| Formula | Space group | Functional | Result |
|---|---|---|---|
| NF3 (nitrogen(III) fluoride) | #160 | r2SCAN | density 1.93 g/cm³; energy above competing phases -483 meV/atom; cohesive energy 2.38 eV/atom |
| RbAlTe2 | #140 | r²SCAN+rVV10 | density 4.53 g/cm³; energy above competing phases -86 meV/atom; cohesive energy 3.36 eV/atom |
| AgBi2I7 | P-1 | r²SCAN+rVV10 | density 5.80 g/cm³; cohesive energy 2.27 eV/atom |
| NaHg5 | #71 | r2SCAN | density 11.28 g/cm³; energy above competing phases 7 meV/atom; cohesive energy 0.71 eV/atom; states at Fermi level 0.30 per eV per atom |